Calculated properties

Task: estimate the rev-vdW-DF2//r²SCAN+rVV10 result for the reaction Zn(PMe3)* + 2 Cl* → Zn vacancy + ZnCl2(PMe3)(g) at a top Zn atom (originally bonded to 4 Cl) on (100)-oriented δ-ZnCl₂ surface (surface area of 1.82 nm² per cell) (remark: not checked against measurements).
Answer: desorption energy (E_des) of the etch product 2.25 eV

Q: What does r²SCAN-D4/SMD//B3LYP-D4 with no outer waters give for the aqueous conversion of [Hg(C2H8N2)(H2O)3]²⁺ (distorted square pyramidal, singlet, ligand bound by 2 amine N) to [Hg(C2H9N2)(OH)]²⁺ (linear, singlet, ligand bound by 1 amine N, protonated at amine N) (balanced by liquid water; ligand, in any protonation state: ethylenediamine) (remark: not checked against measurements)?
A: The ΔG⦵ at 25 °C is -18.9 kJ mol⁻¹.

Task: estimate the HSE06 result for oxygen atom at a regular site near the amorphous HfO₂/amorphous InGaZn₄O₇ interface (1.8 Å into the amorphous HfO2 from interface 2, total charge +1, reaction: O-H → H on another O, sought towards the channel's middle) (remark: one path at one site in one model; not checked against measurements).
Answer: activation energy of the forward reaction 0.80 eV, backward barrier 0.20 eV and energy change of the reaction (products minus reactants) 0.59 eV

Q: What does B3LYP-D4/C-PCM with 12 explicit outer waters give for [SbF(OH)₃]⁻ in aqueous solution (sawhorse geometry, spin singlet)?
A: The mean bond length ⟨Sb–F⟩ is 2.368 Å, the mean bond length ⟨Sb–OH⟩ is 2.045 Å, the nHB donated to outer-shell waters is 3 and the number of hydrogen bonds donated to the solute by outer-shell water molecules is 6.

Task: estimate the ωB97M-V//r²SCAN+rVV10 result for the reaction H* + H* → H2(g) (recombinative desorption) at the two atoms of one dimer (Ge-H and Ge-H) on H-covered Si(001)-2×1, with its top layer of Ge (2.36 nm² cell) (remark: r2SCAN+rVV10 missed its lab check on barriers).
Answer: reaction barrier 2.61 eV and reverse barrier from the adsorbed products 1.04 eV

Q: What does PBE0-D3(BJ)/SMD//B3LYP-D4 give for the aqueous cleavage of the Si-Si bond of SiH-Si across the dimer of a nine-atom cage cut from Si(100) and capped with H (a cluster model of silicon) by OH⁻ (3 further explicit waters, etchant at 1 mol/L, an alternative to the lowest path found, direct path with no adduct) (remark: this method missed its lab check)?
A: The activation free energy at 25 °C (largest rise from the reactants or any earlier minimum) is 62.2 kJ mol⁻¹.

Task: estimate the ωB97X-D3(BJ) result for gaseous Si(NH2)⁺ (singlet, cation of: amidosilicon).
Answer: Si Hirshfeld charge 0.84 e and Hirshfeld charge on the NH2 ligand 0.16 e

Q: What does HSE06 on r²SCAN+rVV10 geometries give for polar orthorhombic (Pca21) Hf₀.₅Zr₀.₅O₂ with Y on 6.25% of the cation sites and compensating vacancies on 1.56% of the O sites (0% biaxially strained (001) film, disorder represented by a single Hf₁₅Zr₁₅Y₂O₆₃ SQS, concerted polarization flip via Pbcm as the oxygens pass between cations from one side of their plane to the other)?
A: The calculated bandgap (at the transition state) is 4.9 eV.